Within PBEsol, the (010) facet of CaBiS$_{2}$Br (#12) (6.0 Å film) is found to have an ionization energy of 5.34 eV. Within PBEsol, the (100) facet of InPS$_{2}$Se$_{2}$ (#5) (11.8 Å film) is found to have an ionization energy of 5.94 eV. An isolated sheet of Sn$_{4}$TeS$_{7}$ was studied in r²SCAN+D3(BJ) (remark: doubtful), where its ionization energy equals 6.57 eV. The (100) facet of Sr$_{2}$TiO$_{3}$F$_{2}$ (#129) (7.5 Å film) was studied in r2SCAN, where its ionization energy equals 5.89 eV. Within MS2, the (110) facet of calcium pyrotantalate (Ca$_{2}$Ta$_{2}$O$_{7}$) (#12) (16.3 Å film) is found to have an ionization energy of 6.62 eV. The (11$\bar{2}$0) facet of MgCdTe$_{2}$ (#160) (11.4 Å film) was studied in r2SCAN, where its ionization energy equals 5.74 eV. The (100) facet of aluminum niobate (AlNbO$_{4}$) (#109) (9.7 Å film) was studied in PBEsol, where its ionization energy equals 7.38 eV. The (001) facet of K$_{2}$TlBr$_{3}$ (#71) (20.9 Å film) was studied in PBEsol, where its ionization energy equals 4.83 eV. The (010) facet of Sn$_{2}$GeSi (#6) (14.8 Å film, hydrogen-capped) was studied in N12, where its ionization energy equals 4.21 eV. Within BEEF-vdW, the (100) facet of SrGeOSe$_{2}$ (#19) (4.6 Å film) is found to have an ionization energy of 5.77 eV. Within r2SCAN, the (11$\bar{2}$0) facet of LuTeH (#187) (9.6 Å film) is found to have an ionization energy of 5.02 eV. The (010) facet of InAl$_{2}$P$_{3}$ (#9) (17.8 Å film) was studied in WC, where its ionization energy equals 5.38 eV.